Calculated properties

At the transition-state theory on optB88-vdW//r2SCAN+rVV10 level, the reaction O-H* + RuO4 → O-RuO3(OH)* on HfO2(-111) (monoclinic, hydroxylated, terminal OH 2.3/nm², bridging OH 2.3/nm²) (in-plane cell area 1.31 nm², pressure of the gas 10 Pa) (remark: r2SCAN+rVV10 missed its lab check on sticking probabilities; a lower path may exist; the adsorbed and transition states count from slightly different forms of the surface; the reference surface relaxed to a lower form; the surface rearranged as it relaxed) shows an Arrhenius activation energy referenced to the adsorbed state at 250 °C of 1.05 eV, a log10 of the surface reaction rate constant relative to the adsorbed state, k in s⁻¹, T = 250 °C of 3.0 and a lg(rf / s⁻¹) per site, reverse reaction excluded, T = 250 °C of 0.2. According to transition-state theory on r2SCAN+rVV10, the reaction [C2H3O2]* + Mo(MeCp)(CO)2(NO) → [C2H3O2]Mo(MeCp)(CO)(NO)* + CO (Mo(MeCp)(CO)2(NO) = dicarbonyl(methylcyclopentadienyl)(nitrosyl)molybdenum) at a full inhibitor layer of acetic acid (bound by AcOH + OH* → C2H3O2* + H2O; 3.4 per nm²) on amorphous SiO2 with 4.1 OH per nm² (1.45 nm² cell, gas at 10 Pa) (remark: not checked against measurements; from a constrained structure, not a true saddle; one patch of a glass that a learned potential made; the slab has a lower form; with estimated vibrations) has an Arrhenius activation energy referenced to the adsorbed state at 250 °C of 1.53 eV, a log10(ν / s⁻¹) of the reaction out of the adsorbed state at 250 °C of 12.8, a log10 of the surface reaction rate constant relative to the adsorbed state, k in s⁻¹, T = 250 °C of -1.9, a log10 of the rate constant of the reverse reaction in s⁻¹ at 250 °C of 12.1 and a lg of the reactive collision probability at the surface at 250 °C of -13.8.